First-principles data

When U3WN8 (uranium tungsten nitride) in Pm-3m is calculated with TM (remark: doubtful: the cell and its end members may not have kept one structure), the ΔE_mix vs. Fm-3m UN2 and Fm-3m WN2 is 60.32 meV per atom.
We ran WC on UW3N8 (uranium tungsten nitride) in Pm-3m (remark: doubtful: it includes the strain energy of another functional's geometry) and found that its ΔE_mix vs. Fm-3m UN2 and Fm-3m WN2 is 48.64 meV per atom.